{"compound": "Sr0.5Pb0.5Hf0.25Ti0.75O3/LaScO3 heterostructure grown on La0.5Y0.5Al0.25Sc0.75O3(001)", "method": "a dielectric-dependent hybrid + SOC", "hole barrier from the first layer into the second [eV]": 0.873, "calculated first layer's gap [eV]": 2.645, "calculated second layer's gap [eV]": 6.212}
{"compound": "amorphous HfO2/largely disordered Hf3Pt interface, interfacial oxygen 7 nm⁻²", "method": "DFT (r2SCAN)", "remark": "a learned potential made the glass", "work function of the parted electrode [eV]": 3.846}